Computed values

At the r2SCAN level, an In atom (neighbours O at 1.98, 2.05, 2.06, 2.25 and 2.32 Å; nearest metal Zn at 2.91 Å) in a-InGaZnO4 (cooling rate 3 K/ps) (pristine structure from quench run 3) (remark: not checked against measurements; a learned potential made the glass) shows an initial-state In 1s core-level shift (CLS) from the mean In binding energy in the defect-free film of -0.35 eV.